Computed values

formula & symmetry & method & remark & result & lab value \\
\hline
Hf$_{2}$O$_{8}$TiV & P-42m & PBE & - & density 7.678 g/cc; average nearest-neighbor distance ⟨d$_{NN}$⟩ 1.914 Å; unit-cell edge length a 5.088 Å; unit-cell edge length c 4.878 Å; avg. NN distance at the V site (8 neighbors) 2.200 Å & - \\
MnP-type FeP & Pnma & PET-OMat-S (machine-learned potential) & - & E$_{form}$ -0.62 eV/atom & formation enthalpy -117 kJ/mol (298 K) \\
BaPtSb & P-6m2 & TPSS & doubtful & average Fermi velocity 4.399 10⁵ m/s & - \\
CN$_{4}$Zr$_{5}$ & R-3m & LDA & - & E$_{form}$ -1.95 eV/atom & - \\